{"compound": "BaPtCuGe2", "space_group": "I-4m2", "method": "optPBE-vdW", "mean atomic volume [Å³ per atom]": 22.1}
{"compound": "Zr3PtPd2Al3", "space_group": "P-62m", "method": "DFT-HSE06", "DOS within ~0.2 eV of EF [states/eV per atom]": 0.493}
{"compound": "Cd2ScBiO6", "space_group": "R3", "method": "DFT-HSE06", "lowest zone-center optical phonon frequency (negative if imaginary) [1/cm]": 91.28}
{"compound": "HfZr2VN4", "space_group": "P2/m", "method": "DFT-HSE06", "DOS within ~0.2 eV of EF [states/eV per atom]": 0.173, "spin polarization P close to the Fermi level [%]": -37.42, "largest local spin magnetic moment μ_spin [Bohr magnetons]": 2.036}